Calculated properties

a-InGaZnO (In:Ga:Zn = 1:4:1), O atom (neighbours Ga at 1.91 Å (which has 5 O), In at 2.06 Å (5 O), In at 2.16 Å (6 O)), non-defective cell, melt-quench realization 3, spectrum broadened by 1 eV, photon energies calibrated using the experimental ZnO peak / r2SCAN with half a core hole (remark: not checked against measurements; a learned potential made the glass) / X-ray absorption cross-section σ at O K-edge peak 1 of 2: 0.88 Mb / X-ray absorption cross-section σ at the 2nd of 2 O K-edge peaks: 1.14 Mb
non-crystalline Ga2O3, O atom (neighbours Ga at 1.84 Å (which has 4 O), Ga at 1.91 Å (4 O), Ga at 2.01 Å (3 O); 2.95 Å from the defect) at an O vacancy (charge 0; the missing O was bonded to 3 Ga; nearest metals Ga at 1.4 Å, Ga at 1.5 Å, Ga at 2.3 Å, Ga at 3.3 Å and Ga at 3.3 Å), smeared by 1 eV, energy axis anchored to the peak position measured for ZnO / LAK with a full core hole on r2SCAN geometries (remark: not checked against measurements; a learned potential made the glass) / X-ray absorption cross-section σ at O K-edge peak 1 of 3: 1.26 Mb / X-ray absorption cross-section σ at the 2nd of 3 O K-edge peaks: 0.66 Mb / O K-edge absorption cross section at the 3rd of 3 peaks: 0.64 Mb
amorphous In-Ga oxide (In:Ga = 1:5), O atom (neighbours Ga at 1.88 Å (which has 4 O), Ga at 1.91 Å (4 O), In at 2.14 Å (5 O)), defect-free, quenched sample 8, 1 eV broadening, energy scale calibrated to ZnO's measured peak / LAK with a full core hole on r2SCAN geometries (remark: not checked against measurements; a learned potential made the glass) / X-ray absorption cross-section σ at O K-edge peak 1 of 2: 1.30 Mb / X-ray absorption cross-section σ at the 2nd of 2 O K-edge peaks: 0.83 Mb
amorphous Ga-Zn mixed oxide with a molar Ga-to-Zn ratio of 5:1, O atom (neighbours Ga at 1.84 Å (which has 4 O), Ga at 1.86 Å (4 O), Ga at 2.16 Å (5 O), Zn at 2.29 Å (5 O)), non-defective cell, melt-quench realization 2, spectrum broadened by 1 eV, photon energies calibrated using the experimental ZnO peak / r2SCAN with half a core hole (remark: not checked against measurements; a learned potential made the glass) / X-ray absorption cross-section σ at O K-edge peak 1 of 2: 1.23 Mb / X-ray absorption cross-section σ at the 2nd of 2 O K-edge peaks: 1.24 Mb
amorphous In-Ga oxide (In:Ga = 1:2), O atom (neighbours Ga at 1.83 Å (which has 4 O), Ga at 1.89 Å (4 O), In at 2.16 Å (4 O)), defect-free, quenched sample 4, 1 eV broadening, energy scale calibrated to ZnO's measured peak / LAK with a full core hole on r2SCAN geometries (remark: not checked against measurements; a learned potential made the glass) / X-ray absorption cross-section σ at O K-edge peak 1 of 3: 1.22 Mb / X-ray absorption cross-section σ at the 2nd of 3 O K-edge peaks: 1.13 Mb / O K-edge absorption cross section at the 3rd of 3 peaks: 0.39 Mb
a-InGaZnO (In:Ga:Zn = 1:3:6), O atom (of a hydroxyl; neighbours Ga at 1.86 Å (which has 4 O), Zn at 1.97 Å (4 O); H at 1.018 Å; 1.02 Å from the defect) at interstitial H (charge +1; as a hydroxyl; nearest metals Ga at 2.2 Å, Zn at 2.3 Å, Zn at 2.3 Å, Zn at 2.7 Å and Zn at 2.8 Å), smeared by 1 eV, energy axis anchored to the peak position measured for ZnO / LAK with a full core hole on r2SCAN geometries (remark: not checked against measurements; a learned potential made the glass; includes a lasting rearrangement of the glass) / σ_peak of the O K-edge absorption (single peak): 1.39 Mb
amorphous In-Ga oxide (In:Ga = 2:1), O atom (neighbours In at 2.05 Å (which has 6 O), In at 2.08 Å (6 O), In at 2.10 Å (6 O)), defect-free, quenched sample 2, 1 eV broadening, energy scale calibrated to ZnO's measured peak / r2SCAN with a full core hole (remark: not checked against measurements; a learned potential made the glass) / X-ray absorption cross-section σ at O K-edge peak 1 of 4: 0.82 Mb / X-ray absorption cross-section σ at the 2nd of 4 O K-edge peaks: 0.78 Mb / O K-edge absorption cross section at the 3rd of 4 peaks: 0.78 Mb / σ_abs at the 4th of 4 O K-edge maxima: 0.34 Mb
a-InGaZnO4 model prepared by cooling at 3 K/ps, O atom (neighbours Ga at 1.90 Å (which has 4 O), In at 2.18 Å (5 O), In at 2.27 Å (6 O), In at 2.27 Å (5 O)), non-defective cell, melt-quench realization 3, spectrum broadened by 1 eV, photon energies calibrated using the experimental ZnO peak / LAK with a full core hole on r2SCAN geometries (remark: not checked against measurements; a learned potential made the glass) / X-ray absorption cross-section σ at O K-edge peak 1 of 3: 1.23 Mb / X-ray absorption cross-section σ at the 2nd of 3 O K-edge peaks: 0.73 Mb / O K-edge absorption cross section at the 3rd of 3 peaks: 0.39 Mb
amorphous Ga-Zn mixed oxide with a molar Ga-to-Zn ratio of 1:5, O atom (neighbours Ga at 1.88 Å (which has 4 O), Zn at 1.97 Å (4 O), Zn at 2.01 Å (3 O), Zn at 2.03 Å (4 O); 3.19 Å from the defect) at an O vacancy (charge +2; the missing O was bonded to 2 Ga and 1 Zn; nearest metals Zn at 2.3 Å, Ga at 2.9 Å, Ga at 2.9 Å, Zn at 3.0 Å and Zn at 3.2 Å), smeared by 1 eV, energy axis anchored to the peak position measured for ZnO / r2SCAN with half a core hole (remark: not checked against measurements; a learned potential made the glass; includes a lasting rearrangement of the glass) / X-ray absorption cross-section σ at O K-edge peak 1 of 4: 1.02 Mb / X-ray absorption cross-section σ at the 2nd of 4 O K-edge peaks: 0.86 Mb / O K-edge absorption cross section at the 3rd of 4 peaks: 0.91 Mb / σ_abs at the 4th of 4 O K-edge maxima: 0.97 Mb
amorphous In-Ga-Zn oxide (In:Ga:Zn = 2:3:1), O atom (neighbours Ga at 1.84 Å (which has 4 O), Ga at 2.06 Å (5 O), In at 2.08 Å (4 O)), defect-free, quenched sample 7, 1 eV broadening, energy scale calibrated to ZnO's measured peak / r2SCAN with a full core hole (remark: not checked against measurements; a learned potential made the glass) / X-ray absorption cross-section σ at O K-edge peak 1 of 4: 0.95 Mb / X-ray absorption cross-section σ at the 2nd of 4 O K-edge peaks: 0.93 Mb / O K-edge absorption cross section at the 3rd of 4 peaks: 0.38 Mb / σ_abs at the 4th of 4 O K-edge maxima: 0.51 Mb
a-InGaZnO (In:Ga:Zn = 1:3:2), O atom (neighbours Ga at 1.85 Å (which has 4 O), Zn at 1.99 Å (4 O), In at 2.10 Å (5 O); 2.66 Å from the defect) at an O vacancy (charge 0; the missing O was bonded to 1 In, 1 Ga and 2 Zn; nearest metals Ga at 1.5 Å, Zn at 1.5 Å, Zn at 2.3 Å, In at 2.7 Å and Ga at 3.4 Å), smeared by 1 eV, energy axis anchored to the peak position measured for ZnO / r2SCAN with half a core hole (remark: not checked against measurements; a learned potential made the glass) / X-ray absorption cross-section σ at O K-edge peak 1 of 3: 1.08 Mb / X-ray absorption cross-section σ at the 2nd of 3 O K-edge peaks: 1.03 Mb / O K-edge absorption cross section at the 3rd of 3 peaks: 0.97 Mb
amorphous In-Zn mixed oxide with a molar In-to-Zn ratio of 2:1, O atom (neighbours In at 2.12 Å (which has 5 O), In at 2.16 Å (6 O), In at 2.18 Å (5 O), In at 2.24 Å (5 O)), non-defective cell, melt-quench realization 2, spectrum broadened by 1 eV, photon energies calibrated using the experimental ZnO peak / r2SCAN with half a core hole (remark: not checked against measurements; a learned potential made the glass) / X-ray absorption cross-section σ at O K-edge peak 1 of 3: 1.41 Mb / X-ray absorption cross-section σ at the 2nd of 3 O K-edge peaks: 0.90 Mb / O K-edge absorption cross section at the 3rd of 3 peaks: 0.58 Mb
amorphous In-Zn mixed oxide with a molar In-to-Zn ratio of 5:1, O atom (neighbours In at 2.08 Å (which has 6 O), In at 2.22 Å (6 O), Zn at 2.25 Å (5 O), In at 2.27 Å (6 O)), non-defective cell, melt-quench realization 2, spectrum broadened by 1 eV, photon energies calibrated using the experimental ZnO peak / LAK with a full core hole on r2SCAN geometries (remark: not checked against measurements; a learned potential made the glass) / X-ray absorption cross-section σ at O K-edge peak 1 of 5: 0.87 Mb / X-ray absorption cross-section σ at the 2nd of 5 O K-edge peaks: 0.56 Mb / O K-edge absorption cross section at the 3rd of 5 peaks: 0.68 Mb / σ_abs at the 4th of 5 O K-edge maxima: 0.82 Mb / σ_abs at the 5th of 5 O K-edge maxima: 0.36 Mb
amorphous Ga-Zn mixed oxide with a molar Ga-to-Zn ratio of 1:2, O atom (neighbours Zn at 1.93 Å (which has 4 O), Zn at 1.97 Å (4 O), Zn at 2.02 Å (4 O), Ga at 2.07 Å (5 O)), non-defective cell, melt-quench realization 7, spectrum broadened by 1 eV, photon energies calibrated using the experimental ZnO peak / r2SCAN with a full core hole (remark: not checked against measurements; a learned potential made the glass) / X-ray absorption cross-section σ at O K-edge peak 1 of 2: 1.24 Mb / X-ray absorption cross-section σ at the 2nd of 2 O K-edge peaks: 0.64 Mb
amorphous In-Zn mixed oxide with a molar In-to-Zn ratio of 1:3, O atom (neighbours Zn at 1.94 Å (which has 4 O), Zn at 1.96 Å (4 O), Zn at 2.01 Å (4 O), Zn at 2.01 Å (3 O); 2.4 Å from the defect) at an O vacancy (charge 0; the missing O was bonded to 2 In and 1 Zn; nearest metals Zn at 1.2 Å, In at 1.9 Å, In at 2.1 Å, Zn at 3.2 Å and Zn at 3.4 Å), smeared by 1 eV, energy axis anchored to the peak position measured for ZnO / r2SCAN with half a core hole (remark: not checked against measurements; a learned potential made the glass) / X-ray absorption cross-section σ at O K-edge peak 1 of 4: 1.25 Mb / X-ray absorption cross-section σ at the 2nd of 4 O K-edge peaks: 0.82 Mb / O K-edge absorption cross section at the 3rd of 4 peaks: 0.68 Mb / σ_abs at the 4th of 4 O K-edge maxima: 0.55 Mb
amorphous In-Ga-Zn oxide (In:Ga:Zn = 3:2:1), O atom (neighbours Ga at 1.90 Å (which has 5 O), In at 2.10 Å (6 O), In at 2.15 Å (6 O)), defect-free, quenched sample 3, 1 eV broadening, energy scale calibrated to ZnO's measured peak / LAK with a full core hole on r2SCAN geometries (remark: not checked against measurements; a learned potential made the glass) / X-ray absorption cross-section σ at O K-edge peak 1 of 4: 0.90 Mb / X-ray absorption cross-section σ at the 2nd of 4 O K-edge peaks: 0.86 Mb / O K-edge absorption cross section at the 3rd of 4 peaks: 0.73 Mb / σ_abs at the 4th of 4 O K-edge maxima: 0.33 Mb